{"formula": "(101) BaNiAuP surface", "sg": "P4/nmm", "case": "3.7-Å-thick slab", "xc": "PET-MAD-S 1.6 (machine-learned potential)", "surface energy [J/m2]": 0.70}
{"formula": "(100) Li₂RuSnO₆ surface", "sg": "Pnn2", "case": "4.9-Å-thick slab", "xc": "MACE-MPA-0 (machine-learned potential)", "surface energy [J/m2]": 0.57}
{"formula": "(112̄0) PtNi₆ surface", "sg": "R3̄m", "case": "3.8-Å-thick slab", "xc": "EAM (force field)", "surface energy [J/m2]": 2.23}
{"formula": "(110) Pd₅Zn₄Al surface", "sg": "P4/mmm", "case": "8.6-Å-thick slab", "xc": "HSE06 hybrid DFT", "remark": "doubtful: it includes the strain energy of another functional's geometry", "surface energy [J/m2]": 1.21}